DFT results

1. SnZnSeTe, neutral point defect Va(Zn) in a sheet, simulation box of 36 atoms: r²SCAN height between the outermost atoms 5.171 Å, mean outward shift of the defect site's first shell of neighbours -0.151 Å, largest shift of a host atom 1.593 Å
2. BaZnGe(11-20) surface (#194), 8.8 Å thick: r²SCAN calculated band gap 0.25 eV
3. delafossite AgGaO2 (#166), point defect Fe(Ga), 1 out of 13: HISS calculated widest gap near the Fermi level 2.948 eV, calculated gap between filled and empty levels 2.948 eV, net spin moment of the cell 5 μB, largest spin moment on one atom 4.241 μB; vs expt.: undoped AgGaO2 (α, R-3m): band gap 2.4 eV
4. Sn2BiSb3Te8 (R3m): r²SCAN+rVV10 lattice constant a 4.353 Å, lattice constant c 84.28 Å
5. Rb4HCl2Br (#10), neutral point defect Va(Cl) (site 1 of 2), simulation box of 32 atoms: WC net spin moment of the cell 1 μB, largest spin moment on one atom 0.131 μB
6. Ba2Sr3Ca4 (C2/m), (100) surface, 8.3 Å film: vdW-DF3-opt1 density of states within about 0.2 eV of the Fermi level 1.486 states/eV per atom
7. CaO4 (#10): r²SCAN (remark: doubtful: it includes the strain energy of another functional's geometry) formation energy -1.05 eV/atom
8. Nb2Co2Cu (#127): DFT-LDA volume 13.3 Å³/atom
9. Y3CuAl3Ge2(10-10) surface (#189), 18.1 Å thick: HSE calculated band gap 0.00 eV
10. Ta2Ru3Co3 (#99), point defect Ni(Co) (next to 4 Co, 4 Ru and 4 Ta), 1 out of 12: r²SCAN lattice constant a 3.757 Å, lattice constant c 7.461 Å, mean distance from the doped site to its 12 nearest neighbours 2.633 Å, change in volume per atom 0.072 %
11. Mg2NF (I41/amd), (110) surface, 4.4 Å film: HSEsol ionization energy 4.80 eV
12. Ti4NO (I41md), (100) surface, 10.4 Å film: HISS calculated band gap 0.00 eV
13. FeB(001) surface (#62), 7.9 Å thick: GGA-PBEsol mean distance to the nearest neighbour 1.905 Å, distance between the film's outermost nuclei 6.919 Å, shortest distance between two atoms 1.680 Å
14. TiCo(001) surface (#63), 6.0 Å thick: HSE density of states within about 0.2 eV of the Fermi level 0.462 states/eV per atom
15. CsRb3C4O4 (#38): MS-B86bl volume 21.2 Å³/atom
16. NdY3S6 (#11): HISS calculated band gap 2.07 eV
17. BaMnAs2O8 (C2/m): HISS (remark: not the ground state) net magnetic moment 0.25 μB/atom
18. VRh (P4/mmm), (101) surface, 10.8 Å film: r²SCAN+rVV10 (remark: doubtful: it includes the strain energy of another functional's geometry) surface energy 2.64 J/m2
19. MgHgZn6S4Se4 (#42): MS2 calculated band gap 1.58 eV
20. Mn3FeNi2 (P4/mmm), (110) surface, 4.0 Å film: LDA+SOC calculated band gap 0.00 eV
21. PdNi3GeSi3 (#146), point defect Zn(Pd), 1 out of 4: r²SCAN+rVV10 substitution energy 2.12 eV
22. PuCl3(0001) surface (#176), 8.3 Å thick: GGA-PBEsol (remark: doubtful) density of states within about 0.2 eV of the Fermi level 1.909 states/eV per atom, spin polarisation near the Fermi level 100 %
23. TiCo4Al3 (I4/mmm), neutral Ti vacancy, 32-atom cell, from the pure elements: GGA-PBEsol formation energy 3.28 eV
24. HfTa3Mn8 (#156): MACE-MPA-0 (machine-learned potential) elastic constant C44 53.10 GPa, Poisson's ratio (Hill average) 0.372